{"formula": "amorphous Al2O3 on amorphous In3GaZn2O8", "case": "O vacancy (charge 0; 0.1 Å into the amorphous In3GaZn2O8 from the interface; nearest its centre are In at 1.6 Å, Ga at 1.8 Å and Al at 2.1 Å) in a stack", "xc": "PBEsol on HSE06 geometries", "remark": "atoms' shifts narrowly missed their lab check; one small model of the interface; not converged with the cell's size", "defect-induced Ga 2p BE shift in the initial-state approximation (one atom, 3.4 Å from the defect center) [eV]": 0.05, "defect-induced In 3d BE shift in the initial-state approximation (one atom, 3.5 Å from the defect center) [eV]": -0.02, "defect-induced initial-state O 1s binding-energy shift for one atom 3.6 Å from the defect center (lower-valued of 2 site types at that distance) [eV]": -0.09, "initial-state O 1s core-level shift (CLS) in binding energy due to the defect for a single atom at 3.6 Å from its centre (higher in value of 2 inequivalent sites there) [eV]": 0.00, "defect-induced Al 2p BE shift in the initial-state approximation (one atom, 3.7 Å from the defect center) [eV]": 0.04}
{"formula": "Al0.25Ga0.75N/Si3N4 heterostructure formed on the polar surfaces of Al0.25Ga0.75N", "case": "Al dangling bond (backed by three N) (charge +1; 1.2 Å into the Al0.25Ga0.75N from the interface at the metal face (0001) of Al0.25Ga0.75N; nearest its centre are Al at 0.0 Å, N at 1.8 Å and N at 1.8 Å) in a stack", "xc": "PBEsol on HSE06 geometries", "remark": "atoms' shifts narrowly missed their lab check; one small model of the interface", "initial-state Ga 2p core-level shift (CLS) in binding energy due to the defect for a single atom at 2.8 Å from its centre (higher in value of 2 inequivalent sites there) [eV]": 0.58, "defect-induced Al 2p BE shift in the initial-state approximation (one atom, 3.2 Å from the defect center) [eV]": 0.36, "defect-induced Ga 2p BE shift in the initial-state approximation (one atom, 3.2 Å from the defect center) [eV]": 0.37, "defect-induced Ga 2p BE shift without final-state effects (mean of 3 atoms 3.3 Å from the defect center) [eV]": 0.32, "defect-induced Ga 2p BE shift in the initial-state approximation (one atom, 3.4 Å from the defect center) [eV]": 0.34, "defect-induced N 1s BE shift in the initial-state approximation (one atom, 3.6 Å from the defect center) [eV]": 0.31}